First-principles data

Calculations on the near-interface Si_C centre for SiO2 on the polar faces of 4H-SiC, interface model 3 (5.8 Å into 4H-SiC from interface 2 (C face, (000-1), 4H-SiC/SiO2), site bonded to 4 Si) with DFT (r2SCAN) (remark: one site in one model; one charge is only metastable; the same calculation in HSE06 missed its lab check) yield a +2/+1 trap level above the valence band edge of 4H-SiC of -0.30 eV.